Simulation summary

CH3Cl on Si/Ti-terminated Ti5Si3(0001) by detailed balance with unit sticking on r2SCAN+rVV10//rev-vdW-DF2 (remark: the same calculation in rev-vdW-DF2 missed its lab check on binding energies; run without spin, with rev-vdW-DF2's change with spin added; the program warned about an electronic state; some starts fell apart, so it may be short-lived) -> log10 k_des (s⁻¹) at 200 °C 7.2, log10 k_des (s⁻¹) at 300 °C 8.5, log10 k_des (s⁻¹) at 400 °C 9.4
adsorbed C2H4 on ε-TaN(10-11) (N termination) by detailed balance with unit sticking on optB88-vdW//rev-vdW-DF2 (remark: the same calculation in rev-vdW-DF2 missed its lab check on binding energies) -> log10 k_des (s⁻¹) at 200 °C -4.8, log10 k_des (s⁻¹) at 300 °C -1.1, log10 k_des (s⁻¹) at 400 °C 1.5
CH3I adsorbed on Ir(111) by detailed balance with unit sticking on rev-vdW-DF2 (remark: this method missed its lab check on binding energies) -> log10 k_des (s⁻¹) at 200 °C 4.8, log10 k_des (s⁻¹) at 300 °C 6.5, log10 k_des (s⁻¹) at 400 °C 7.8
BHF2/W(110) by detailed balance with unit sticking on optB88-vdW//rev-vdW-DF2 (remark: the same calculation in rev-vdW-DF2 missed its lab check on binding energies) -> log10 k_des (s⁻¹) at 200 °C 4.9, log10 k_des (s⁻¹) at 300 °C 7.0, log10 k_des (s⁻¹) at 400 °C 8.4
N2H4 adsorbed on Ru(0001) by detailed balance with unit sticking on optB88-vdW//rev-vdW-DF2 (remark: the same calculation in rev-vdW-DF2 missed its lab check on binding energies) -> log10 k_des (s⁻¹) at 200 °C 0.0, log10 k_des (s⁻¹) at 300 °C 2.9, log10 k_des (s⁻¹) at 400 °C 5.0
MoOBr/Mo(110) by detailed balance with unit sticking on rev-vdW-DF2 (remark: this method missed its lab check on binding energies) -> log10 k_des (s⁻¹) at 200 °C -45.5, log10 k_des (s⁻¹) at 300 °C -34.3, log10 k_des (s⁻¹) at 400 °C -26.5
CH3CCC(CH3)O on Ru/Si-terminated RuSi(110) (CsCl prototype) by detailed balance with unit sticking on optB88-vdW//rev-vdW-DF2 (remark: the same calculation in rev-vdW-DF2 missed its lab check on binding energies) -> log10 k_des (s⁻¹) at 200 °C -6.8, log10 k_des (s⁻¹) at 300 °C -2.1, log10 k_des (s⁻¹) at 400 °C 1.2
H2O adsorbed on Si-terminated MnP-type RhSi(011) (axes b < a < c) by detailed balance with unit sticking on optB88-vdW//rev-vdW-DF2 (remark: the same calculation in rev-vdW-DF2 missed its lab check on binding energies) -> log10 k_des (s⁻¹) at 200 °C 9.3, log10 k_des (s⁻¹) at 300 °C 10.3, log10 k_des (s⁻¹) at 400 °C 11.0
Si2Cl6 adsorbed on Si-terminated TiSi(210) (axes b < c < a) by detailed balance with unit sticking on rev-vdW-DF2 (remark: this method missed its lab check on binding energies) -> log10 k_des (s⁻¹) at 200 °C 7.4, log10 k_des (s⁻¹) at 300 °C 9.1, log10 k_des (s⁻¹) at 400 °C 10.2
SiH3Cl adspecies on the Si termination of Mo5Si3(110) by detailed balance with unit sticking on rev-vdW-DF2 (remark: this method missed its lab check on binding energies) -> log10 k_des (s⁻¹) at 200 °C 2.8, log10 k_des (s⁻¹) at 300 °C 5.2, log10 k_des (s⁻¹) at 400 °C 6.8
atomic F adsorbed on Co(0001) by detailed balance with unit sticking on RPBE//rev-vdW-DF2 (remark: the same calculation in rev-vdW-DF2 missed its lab check on binding energies) -> log10 k_des (s⁻¹) at 200 °C -26.1, log10 k_des (s⁻¹) at 300 °C -19.0, log10 k_des (s⁻¹) at 400 °C -14.0
CH3CH2CH3/Rh(211) by detailed balance with unit sticking on optB88-vdW//rev-vdW-DF2 (remark: the same calculation in rev-vdW-DF2 missed its lab check on binding energies) -> log10 k_des (s⁻¹) at 200 °C 10.1, log10 k_des (s⁻¹) at 300 °C 11.0, log10 k_des (s⁻¹) at 400 °C 11.6